| Compound | Space group | experiment | Theory | Remark | Formation energy [eV/atom] |
|---|---|---|---|---|---|
| SnReS$_2$Se$_2$ | #156 | - | DFT-LDA | doubtful: it includes the strain energy of another functional's geometry | -0.2 |
| ScZnInO$_4$ | #160 | - | MACE-MPA-0+D3(BJ) (machine-learned potential) | - | -2.4 |
| W5Mo | Cmmm | - | PET-OMat-S (machine-learned potential) | - | 0.0 |
| Cs$_2$SrZnBr$_6$ | #87 | - | PBE+D3(BJ) | doubtful: it includes the strain energy of another functional's geometry | -1.8 |
| Ruddlesden–Popper Sr$_3$Co$_2$O$_5$Cl$_2$ | - | - | revTPSS | doubtful: it includes the strain energy of another functional's geometry | -2.0 |
| ZnS | #156 | ZnS (phase not stated): formation enthalpy -202.9 kJ/mol (298 K) | PET-OMat-S (machine-learned potential) | - | -0.8 |
| Mg2ZrSiO6 | R3 | - | GGA-PBE | - | -2.9 |
| IrPt$_2$NiSi$_4$ | #6 | - | revTPSS | doubtful: it includes the strain energy of another functional's geometry | -0.7 |
| FeCoNi | #156 | - | r2SCAN+rVV10 | doubtful: it includes the strain energy of another functional's geometry | 0.0 |
| Ge$_3$Si$_3$N$_8$ | #174 | - | GGA-PBEsol | doubtful | -0.6 |
| GaAlAsSb | #160 | - | GGA-PBEsol | - | -0.2 |
| GaAl4P5 | R3m | - | GGA-PBEsol | - | -0.5 |
| TaNbSe$_5$ | #38 | - | PET-OMat-S (machine-learned potential) | - | -0.4 |
| Mg2CdZnO4 | C2/m | - | SevenNet-l3i5 (machine-learned potential) | - | -1.9 |
| Nb$_2$Ti$_6$Si$_7$Ge | #47 | - | DFT-LDA | doubtful: it includes the strain energy of another functional's geometry | -0.5 |
| Hf$_4$Ti$_2$SiGeO$_{16}$ | #115 | - | GGA-PBEsol | - | -3.2 |
| In$_2$BSb$_3$ | #164 | - | GGA-PBEsol | - | 0.3 |
| WNbSi$_4$ | #12 | - | DFT-LDA | - | -0.5 |
| FeNiB$_2$ | #119 | - | GGA-PBEsol | doubtful: it includes the strain energy of another functional's geometry | -0.4 |
| BiAs$_3$Se$_2$Te$_4$ | #44 | - | r²SCAN | - | 0.1 |
| Ca$_3$Hf$_3$Sn$_2$C$_2$ | #115 | - | r²SCAN | - | -0.4 |
| Ag2FeMn3O8 | Pmc21 | - | PBE+U | - | -1.5 |
| Mg$_2$Co$_3$Ni$_3$C$_2$ | #47 | - | DFT-LDA | doubtful: it includes the strain energy of another functional's geometry | -0.2 |
| Ga$_2$In$_2$AsSb$_3$ | #6 | - | r²SCAN | - | -0.3 |